Computed values

We ran GGA-PBEsol on YNi2Al3 (space group No. 191) (r2SCAN structure) and found that its resistivity–mean free path product for transport along a, constant-λ approximation is 19.4 ×10⁻¹⁶ Ω m², its resistivity–mean free path product for transport along c, constant-λ approximation is 14.1 ×10⁻¹⁶ Ω m² and its constant-mean-free-path ρλ (harmonic mean over the three principal axes) is 17.2 ×10⁻¹⁶ Ω m².
When the aqueous cleavage of the Ge-N bond of Ge(OH)3-NHGeH3 (a cluster model of germanium oxynitride) by H3PO4 (3 further explicit waters, etchant at 1 mol/L, associative path) is calculated with PBE0-D3(BJ)/SMD//B3LYP-D4 (remark: this method missed its lab check), the free energy of the pre-reaction complex with respect to the isolated reactants at 25 °C is -12.8 kJ mol⁻¹, the G_rel of the 1st TS (forming Ge–O bond, 25 °C, zero at separated reactants) is 1.3 kJ mol⁻¹, the G(adduct intermediate) − G(separated reactants) at 25 °C is -27.6 kJ mol⁻¹, the G(TS2) − G(separated reactants) for the Ge–N bond-breaking step at 25 °C is 13.3 kJ mol⁻¹ and the relative free energy of the product complex (PC) at 25 °C, with the sum of the isolated reactants set to zero is -43.4 kJ mol⁻¹.
When the gas-phase ion-pair formation e⁻ + RhMe(CO)3 → RhMe(CO)2⁻ + CO⁺ + e⁻ is calculated with CCSD(T)//ωB97X-D3(BJ) (remark: not checked against measurements), the thermodynamic threshold energy at 0 K is 14.06 eV.
When the gas-phase reaction Ge(OEt)4 → Ge(OH)(OEt)3 + C2H4 is calculated with PBE0-D3(BJ) (remark: not checked against measurements), the ΔH^‡(298 K), single step is 251.2 kJ mol⁻¹ and the one-step activation entropy at 298 K and 1 bar is 13 J/(mol K).
We ran r2SCAN+rVV10//rev-vdW-DF2 on MoO(OH)I2* → MoOI2* + OH* on Mo(110) (remark: the same calculation in rev-vdW-DF2 missed its lab check; further bonds break past the saddle) and found that its forward barrier E_a,fwd, referenced to the adsorbed reactant is 0.47 eV.
When a gain peak (mostly the C-H stretch of CH3 bonded to N; the highest in wavenumber of 3 such) in the infrared difference spectrum (after less before, reacting groups only, field normal to the surface, 20 cm-1 line width) of the step SiMe3(NMe2) → SiMe3* + NMe2* on Al2O3(0001) (α phase, bare surface) (1.4 nm² cell) is calculated with r2SCAN+rVV10 (remark: such values missed their lab check in r2SCAN+rVV10; the product may have lower forms), the harm. freq. is 3048 cm⁻¹.
We ran HSE06 on r2SCAN geometries on an O atom (bonded to 1 In, 1 Ga and 1 Zn; to 1 In, 1 Ga and 2 Zn without the defect; 2.23 Å from the defect) at an O vacancy holding one H (charge -1; as H on metal; the missing O was bonded to 3 In and 1 Ga; nearest metals Zn at 1.4 Å, In at 1.8 Å, In at 2.3 Å, Ga at 3.0 Å and Ga at 3.5 Å) in low-density a-InGaZnO4 (ρ = 5.53 g/cm³) (remark: such values missed their lab check; a learned potential made the glass; metals trap two of the electrons, and in HSE06 such forms are almost never as stable as charge +1; includes a lasting rearrangement of the glass) and found that its ¹⁷O NMR quadrupolar coupling parameter C_Q is 5.89 MHz.
When the aqueous cleavage of the Ge-H bond of Ge(SiH3)2F-H (a cluster model of SiGe) by HF2⁻ (3 further explicit waters, etchant at 1 mol/L, an alternative to the lowest path found, associative path) is calculated with ωB97M-V/SMD//B3LYP-D4 (remark: this method missed its lab check; rough, as a constrained structure stands in for a saddle; ωB97M-V's barriers for Ge and SiGe are far above those from measured etch rates), the Gibbs energy of activation at 25 °C taken as the largest increase from the reactants or any preceding minimum is 116.8 kJ mol⁻¹.
When the elementary reaction Al(CH3)3* → Al(CH3)2* + CH3* on the Al-terminated (001) surface of θ-phase CuAl2 with copper preadsorbed at 21.9 atoms/nm² (1.46 nm² cell) is calculated with harmonic transition-state theory on optB88-vdW//rev-vdW-DF2 (remark: the same calculation in rev-vdW-DF2 missed its lab check on clean surfaces' barriers; the surface itself rearranges; the layer rearranges into a lower form than its reference; an adsorbed state may be short-lived; the layer has a lower arrangement that the search missed; the barrier may be too high, as the path starts above the reactants' lowest state; counts from the reactant's rearranged layer; the top may be too high, as its layer is in a higher form than the reactant's; the layer is metastable), the log10 k_f(200 °C) in s⁻¹ is 5.2, the log10 k_f(300 °C) in s⁻¹ is 6.7 and the log10 k_f(400 °C) in s⁻¹ is 7.8.
We ran transition-state theory on optB88-vdW//r2SCAN+rVV10 on the reaction H2 → H* + H* (on the surface's metal atoms) on bare cubic TaN(100), distorted (1.54 nm² cell, gas at 10 Pa) (remark: r2SCAN+rVV10 missed its lab check on barriers; a structure isn't fully relaxed; assumes that the H is carried off; its electronic state is in doubt; the ideal slab's distortion is peculiar to this cell) and found that its log10 of the net rate per site in s⁻¹ at 150 °C, ignoring competing reactions is -0.8, its log10 of the net rate per site in s⁻¹ at 250 °C, ignoring competing reactions is -0.1, its log10 of the net rate per site in s⁻¹ at 350 °C, ignoring competing reactions is 0.4 and its log10 of the net rate per site in s⁻¹ at 450 °C, ignoring competing reactions is 0.7.
When Ir2Si (space group No. 62) (r2SCAN structure, axes b < a < c) is calculated with HSE, the Fermi velocity averaged over the Fermi surface is 4.54 ×10⁵ m/s.
When gaseous MoS2 (name: molybdenum disulfide) is calculated with ωB97M-V//ωB97X-D3(BJ), the Mo 4d component of the MO hosting the attached electron after geometry relaxation of the anion is 37 %, the Mo 5s component of the MO hosting the attached electron after geometry relaxation of the anion is 32 %, the S 3p component of the MO hosting the attached electron after geometry relaxation of the anion is 25 %, the contribution from outside the free atoms' occupied shells to the extra electron's orbital in the optimised anion is 7 % and the r_rms of the extra electron's orbital in the relaxed anion is 1.9 Å.
When SiHOC(CH3)(CHC(CH3)(O))* → acac* + SiH* on the Si-terminated CoSi2(111) surface (acac: acetylacetonate) is calculated with optB88-vdW//rev-vdW-DF2 (remark: the same calculation in rev-vdW-DF2 missed its lab check; the barrier may be too low, as DFT didn't follow the whole path), the forward barrier E_a,fwd, referenced to the adsorbed reactant is 1.05 eV.
When Zn(C2H5)F adsorbed on the Ru (0001) facet is calculated with rev-vdW-DF2 (remark: this method missed its lab check on binding energies), the adsorption Gibbs free energy ΔG_ads(T, p) at T = 200 °C and p = 10 Pa, harmonic approximation is -0.28 eV, the adsorption Gibbs free energy ΔG_ads(T, p) at T = 300 °C and p = 10 Pa, harmonic approximation is -0.04 eV and the adsorption Gibbs free energy ΔG_ads(T, p) at T = 400 °C and p = 10 Pa, harmonic approximation is 0.20 eV.
When a surface Zr atom (bonded to 6 O, and to N of the adsorbate; 0.9 Å below the adsorbate-free surface's top heavy atom; one of 3 alike) beside reacted Zr(NMe2)4 (split into C6H18N3Zr (on O and Zr) and C2H6N (on Zr)) on bare m-ZrO2(-111) surface (coverage 0.75 per nm²) is calculated with r2SCAN ΔSCF on r2SCAN+rVV10 geometries (remark: its lab check passed, but had no case like this; other products may be lower; less sure for a transition metal in a compound), the XPS chemical shift of Zr 3d5/2 from the substrate component is -0.17 eV, the Zr 3d5/2 XPS shift due to initial-state effects, measured from the substrate's own peak is -0.12 eV and the final-state component of the Zr 3d5/2 CLS (referenced to the substrate line) is -0.05 eV.
We ran HSE06 ΔSCF on r2SCAN geometries on the Te_Si-Sb_Si complex in c-Si (charge +1, atom: Sb with 3 Si at 2.55 Å and 1 Te at 3.27 Å, part of the defect) (remark: such values missed their lab check, which had only other elements; one k-point can split like atoms by about 0.3 eV) and found that its Sb 3d XPS chemical shift vs. Sb on the Si site (q = +1) is -0.93 eV.
We ran optB88-vdW//rev-vdW-DF2 on the reaction Si2H6* → SiH3SiH2* + H* on Si-terminated IrSi(011) (axes b < a < c) (remark: not checked against measurements; an adsorbate has partly split) and found that its reaction energy relative to isolated adsorbed species, without coadsorbate interactions is -1.78 eV.
We ran r2SCAN on r2SCAN+rVV10 geometries on the reaction Si-O + H2O → Si-OH + H-O of one molecule with one Si-O bond in a-Hf2Si2O5N2 (lowest found in a search over such bonds) (remark: barely checked against measurements; a learned potential made the glass; probably about 0.2 eV too low, to judge by coupled cluster on molecules; the search is unsure in glasses with a metal; the attacked bond doesn't fully break) and found that its E(TS) − E(free molecule) − E(empty glass) is 0.06 eV.
When gaseous MoF3⁻ (quintet, anion of: molybdenum trifluoride) is calculated with PBE0-D3(BJ)//ωB97X-D3(BJ) (remark: a ground state's spin is unsure), the electronic energy difference (triplet minus quintet) is 0.22 eV.
We ran r2SCAN+rVV10 on the reaction Mo(CO)6 → MoC6O6(NH2)* (in which the surface's Si-N bond parts, with what it took from the surface in brackets) at a full inhibitor layer of trichloro(propyl)silane (bound by Si(nPr)Cl3 + H* → SiC3H7Cl2* + HCl; 2.6 per nm²), less one molecule per cell, on a-Si3N4 with 4.3 NH2/nm² and 4.3 NH/nm² (1.16 nm² cell) (remark: not checked against measurements; from a constrained structure, not a true saddle; its edge-sharing tetrahedra may be unusually reactive; one patch of a glass that a learned potential made; the slab has a lower form) and found that its apparent barrier (transition state vs. separated reactants) is 1.57 eV, its ΔE‡ (from the adsorbed state) is 2.09 eV and its transition-state energy difference between the inhibited and uninhibited surfaces (inhibited − uninhibited, each at its best site) is 0.57 eV.
When the product complex of the gas-phase ligand exchange RhCl(CO)2 + AlI3 → RhI(CO)2 + AlClI2 (singlet) is calculated with r2SCAN-D4//ωB97X-D3(BJ) (remark: not checked against measurements), the H − H(separated reactants) at 298 K is -206.2 kJ mol⁻¹.
We ran GGA-PBEsol on polar orthorhombic (Pca21) HfO2 with Ba on 3.12% of the cation sites and compensating vacancies on 1.56% of the O sites ((111) film at +1% biaxial strain, one quasi-random Hf31BaO63 cell, uniform polarization reversal with oxygen crossing the cation planes, through Pbcm) (remark: not checked against measurements) and found that its activation barrier for ferroelectric switching is 163.2 meV per formula unit, its energy difference between the reversed and initial states at fixed dopant positions is 1.3 meV per formula unit and its c-axis spontaneous polarization, half the polarization change on switching is 66.4 μC cm⁻².
When the reaction O-H* + Si(nPr)(OMe)3 → O-Si(nPr)(OMe)2* + MeOH (Si(nPr)(OMe)3 = trimethoxy(propyl)silane) on TiN(111) + 1 ML O (next-layer N sites) + 1/3 ML H (on O) (0.93 nm² cell) is calculated with RPBE//r2SCAN+rVV10 (remark: r2SCAN+rVV10 missed its lab check on barriers; includes a surface proton's move), the ΔE‡ (from the adsorbed state) is 1.69 eV.
We ran r2SCAN+rVV10 on an As_i center in 2H-WSe2 (remark: the spin is unsure; a lower state may be missing) and found that its number of singly occupied orbitals in the +2 charge state is 1, its number of singly occupied orbitals in the 0 charge state is 1, its number of singly occupied orbitals in the -1 charge state is 0.0, its local magnetic moment on the As atom in charge state +2, within its PAW sphere is 0.29 Bohr magnetons and its local magnetic moment on the As atom in charge state 0, within its PAW sphere is 0.00 Bohr magnetons.
When CH3C(ads) on Ni(111) (0.85 nm² cell) is calculated with RPBE//rev-vdW-DF2 (remark: not checked against measurements; a forced packing, past saturation), the E_form per adsorbate (mean, 11.8 nm⁻², reference states CH4(g), H2(g)) is 3.33 eV and the E_form per adsorbate (mean, 13.0 nm⁻², reference states CH4(g), H2(g)) is 3.95 eV.
When an O atom (bonded to 2 Ga and 1 Zn at 1.85 to 1.94 Å) (the higher in coupling of 2 such) in a-In–Ga–Zn–O with cation ratio In:Ga:Zn = 1:3:2 (defect-free, quenched sample 1) is calculated with HSE06 on r2SCAN geometries (remark: such values missed their lab check; a learned potential made the glass), the ¹⁷O NMR quadrupolar coupling parameter C_Q is 6.09 MHz.
When an F atom (bonded to Mo; F-Mo 1.86 Å) of intact adsorbed MoF6 on bare Cu(111) (coverage 1.14 per nm²) is calculated with PBEsol ΔSCF on r2SCAN+rVV10 geometries (remark: its lab check passed, but had no case like this; a charge-transfer final state, so the main line may lie higher), the BE(F 1s) relative to the Fermi edge with single-line experimental calibration is 683.34 eV.
When the reaction Mo(PhEt)2 → C16H19Mo* + H* (by C-H scission; Mo(PhEt)2 = bis(ethylbenzene)molybdenum) at a full inhibitor layer of 3-hexyne (bound by hexyne → C6H9* + ½ H2; 3.4 per nm²) on clean W(110) surface (1.48 nm² cell) is calculated with r2SCAN+rVV10, the d_TS(C–H), reacting atoms is 1.68 Å, the d_TS(H–W), reacting atoms is 1.84 Å and the d_TS(C–W), reacting atoms is 2.56 Å.
When Mo_3 adsorbed on F-covered α-cristobalite SiO2(101) (4.9 F/nm²) (unreacted with the surface) is calculated with rev-vdW-DF2 (remark: the same calculation in r2SCAN+rVV10 missed its lab check; rests on an intact structure that is metastable against reacting with the surface; the program warned about an electronic state; the flat form isn't level), the energy of the heaped or upright form less the flat-lying form is 0.79 eV.
When the gas-phase silylation Cu(iPr-amd) + SiH4 → Cu(SiH3) + HiPr-amd (HiPr-amd: N,N'-diisopropylacetamidine, iPr-amd: N,N'-diisopropylacetamidinate) is calculated with ωB97X-D3(BJ), the entropy of reaction at 298 K and 1 bar is 25.3 J/(mol K) and the ZPE contribution to the enthalpy of reaction is 11.9 kJ mol⁻¹.
We ran r2SCAN on r2SCAN+rVV10 geometries on an O atom (in ClMoO2; bonded to Mo) of the adsorbed product of the step MoO2Cl2 → MoO2Cl* + Cl* on clean anatase-TiO2(101) slab (coverage 0.86 per nm²) (remark: the product may have lower forms) and found that its Q_Bader of O (ground state) is -0.72 e, its Bader charge on core-ionised O, counting the hole's positive charge is -0.46 e and its extra electrons in the adsorbate's Bader volumes with the core hole relative to the ground state (overestimate of charge transfer) is 0.37.
We ran PBEsol (partly with r2SCAN force constants) + T-matrix and Boltzmann transport on P on B's site in cubic BAs (space group F-43m) (charge +2, no free-carrier scattering, 1e20 defects/cm³) (remark: the same calculation in r2SCAN missed its lab check on dopants that give free carriers; from a small supercell, whose images affect the defect strongly) and found that its relative decrease in lattice thermal conductivity κ_L at 300 K is 78 % and its thermal resistivity increment ΔW (300 K) is 2.9 m K/kW.